Calculated properties

HSE06-D3(BJ)//r2SCAN+rVV10 run on amorphous Al2O3 with 7.2 F per nm², etch step *AlF2 + HF(g) → *AlF2-F + H (on 1 O) (HF splitting its H-F bond), at a site with one Al that starts bonded to F at 1.65, F at 1.72, O at 1.79 and O at 1.82 Å, 1.11 nm² cell (remark: not checked against measurements; one patch of a glass that a learned potential made; one site of one small amorphous model; the surface is metastable, as it has a lower form) finished: initial-state adsorption energy Ead (negative for binding) = -0.90 eV, ΔE (separated reactants → product) = -0.93 eV
RPBE//r2SCAN+rVV10 run on pristine TiO2-terminated (001) facet of SrTiO3 in its tetragonal phase, etch step CCl4(g) → CCl3 (on 2 Ti) + Cl (on 1 Ti), where the CCl3 is held only through its Cl, with no bond from its C to the surface (CCl4 breaking its C-Cl bond), 1.21 nm² surface cell (remark: not checked against measurements) finished: binding energy of the reactant on the surface before reaction (negative if bound) = 0.33 eV, ΔE_rxn (separated reactants → product) = 1.11 eV, ΔE_rxn for the same dissociation from isolated reactants to the lowest-energy product located (not necessarily the bonding shown in the equation) = -1.37 eV
RPBE//r2SCAN+rVV10 run on clean InP(110) slab, etch step CH3Cl(g) → CH3 (on 1 P) + Cl (on 1 In) (CH3Cl breaking its C-Cl bond), 1.47 nm² surface cell (remark: not checked against measurements) finished: binding energy of the reactant on the surface before reaction (negative if bound) = 0.00 eV, ΔE_rxn (separated reactants → product) = -1.09 eV
rev-vdW-DF2//r2SCAN+rVV10 run on uncovered monoclinic ZrO2 (001), etch step CHF3(g) → CF2 (near the surface, with no covalent bond to it) + F (on 2 Zr) + H (on 1 O) (CHF3 breaking its C-F bond), 1.07 nm² surface cell (remark: not checked against measurements; the surface is metastable, as it has a lower form) finished: binding energy of the reactant on the surface before reaction (negative if bound) = -0.45 eV, ΔE_rxn (separated reactants → product) = -0.19 eV
r2SCAN+rVV10 run on α-cristobalite SiO2(101) with a single-silanol density of 4.9 nm⁻², reaction O-SiH2(NHtBu)* + iPrOH → O-SiH2(OiPr)* + tBuNH2 (co-reactant's ligand exchange; following O-H* + SiH2(NHtBu)2 → O-SiH2(NHtBu)* + tBuNH2; the grafted Si is bonded to one O of the surface), 1.63 nm² supercell (remark: not checked against measurements) finished: reactant Ead (negative for exothermic adsorption) = -0.92 eV, E(separated products) − E(separated reactants) = -0.18 eV, overall reaction energy at the most favourable site found (isolated reactants → isolated products) = -0.34 eV
RPBE//r2SCAN+rVV10 run on unpassivated TiN(100) surface, reaction SiH2(NHtBu)2 → SiH2(NHtBu)* + NHtBu* (dissociative adsorption), 1.16 nm² surface cell (remark: not checked against measurements; its electronic state is in doubt) finished: pre-reaction adsorption energy, negative when bound = 0.13 eV, reaction energy ΔE, separated reactants → product = 1.16 eV, best-site reaction energy, separated reactants to product (best of the sites found) = 1.08 eV
HSE06-D3(BJ)//r2SCAN+rVV10 run on bare amorphous InGaZnO4, reaction SiCl4 → SiCl3* + Cl* (dissociative adsorption), 1.16 nm² cell (remark: not checked against measurements; one patch of a glass that a learned potential made) finished: reactant Ead (negative for exothermic adsorption) = -1.48 eV, product energy relative to the isolated reactants = -3.04 eV, E_product − E_separated reactants at the lowest-energy site found = -3.27 eV
rev-vdW-DF2//r2SCAN+rVV10 run on silicon (100) surface in the 2×1 reconstruction with one hydrogen atom at each end of every dimer, etch step (*Si)2(*SiH)SiBr + Br2(g) → (*Si)2SiBr2 + *SiHBr (Br2 breaking the Si-Si dimer bond), 1.18 nm² surface cell (remark: not checked against measurements) finished: initial-state adsorption energy Ead (negative for binding) = -0.43 eV
RPBE//r2SCAN+rVV10 run on hydroxylated rutile SnO2(110) with 4.7 on-top OH and 4.7 bridging OH per square nanometre, reaction OH* + AcOH → OAc* + H2O (surface group's replacement), 1.29 nm² surface cell (remark: not checked against measurements; sensitive to the slab's thickness) finished: pre-reaction adsorption energy, negative when bound = -0.10 eV, energy of reaction between isolated reactants and isolated products = 0.13 eV, ΔE_rxn from the separated reactants to the adsorbed products, prior to desorption = 0.39 eV, desorption energy of the gaseous product = -0.26 eV
HSE06-D3(BJ)//r2SCAN+rVV10 run on Ge(100)-(2×1), OH + H on every dimer, non-alternating (all OH on the same side of the dimer row), reaction O-H* + SiCl4 → O-SiCl3* + HCl (first ligand exchange), 1.28 nm² surface cell (remark: not checked against measurements) finished: pre-reaction adsorption energy, negative when bound = -0.60 eV, energy of reaction between isolated reactants and isolated products = -0.71 eV, ΔE_rxn from the separated reactants to the adsorbed products, prior to desorption = -1.09 eV, desorption energy of the gaseous product = 0.38 eV
HSE06-D3(BJ)//r2SCAN+rVV10 run on clean anatase (101) face of TiO2, reaction SiH3(NiPr2) → SiH3* + NiPr2* (dissociative adsorption), 1.16 nm² supercell (remark: not checked against measurements) finished: reactant Ead (negative for exothermic adsorption) = -1.08 eV, product energy relative to the isolated reactants = -1.19 eV, E_product − E_separated reactants at the lowest-energy site found = -1.29 eV
RPBE//r2SCAN+rVV10 run on (0001) β-Si3N4 bearing 6.0 Si-H bonds and 6.0 NH groups per nm², etch step (*N)2(*NH)SiH + HCl(g) → (*N)(*NH)SiHCl + *NH (HCl breaking the Si-N back bond (to *N)), 1.50 nm² surface cell (remark: not checked against measurements) finished: initial-state adsorption energy Ead (negative for binding) = -0.05 eV, ΔE (separated reactants → product) = 1.26 eV, energy change on forming the product from the separated reactants at the most favourable site identified = 0.35 eV
HSE06-D3(BJ)//r2SCAN+rVV10 run on ZrF4 (β polymorph), (100) surface, ligand transfer F* + Al(CH3)3 → CH3* + AlF(CH3)2, which hands CH3 to a top Zr atom (originally bonded to 6 F; already with 1 CH3 in place of as many F), 1.54 nm² surface cell (remark: not checked against measurements) finished: binding energy of the reactant on the surface before reaction (negative if bound) = -1.08 eV, ΔE_rxn (separated reactants → adsorbed products, before desorption) = -0.61 eV, overall reaction energy for the lowest-energy surface structure found, separated reactants to separated products = 0.44 eV
RPBE//r2SCAN+rVV10 run on ZnF2(110) with one added ZnF2 unit, ligand transfer F* + HCl → Cl* + HF, which hands Cl to the added Zn atom (originally bonded to 5 F), 1.65 nm² cell (remark: not checked against measurements) finished: binding energy of the reactant on the surface before reaction (negative if bound) = -0.33 eV, ΔE_rxn (separated reactants → adsorbed products, before desorption) = -0.75 eV, overall reaction energy for the lowest-energy surface structure found, separated reactants to separated products = -0.33 eV
HSE06-D3(BJ)//r2SCAN+rVV10 run on otherwise clean InAs(110) surface, reaction PH3(g) + CH3* → PH2* + CH4(g) (exchange with a surface group; the molecule's H atom bonds to the surface group's C atom, and the rest of the molecule stays on the surface) at a surface In atom, next to an H-covered As atom, in-plane cell area 1.57 nm² (remark: not checked against measurements) finished: pre-reaction adsorption energy, negative when bound = -0.90 eV, energy of reaction between isolated reactants and isolated products = -0.99 eV, ΔE_rxn from the separated reactants to the adsorbed products, prior to desorption = -1.27 eV, desorption energy of the gaseous product = 0.28 eV
HSE06-D3(BJ)//r2SCAN+rVV10 run on amorphous Si2N2O with 1.7 NH2, 3.4 OH and 3.4 NH per nm², reaction NH2* + H2O → OH* + NH3 (surface group's replacement), 1.18 nm² supercell (remark: not checked against measurements; one patch of a glass that a learned potential made) finished: reactant Ead (negative for exothermic adsorption) = -0.86 eV, overall reaction energy at the most favourable site found (isolated reactants → isolated products) = -0.45 eV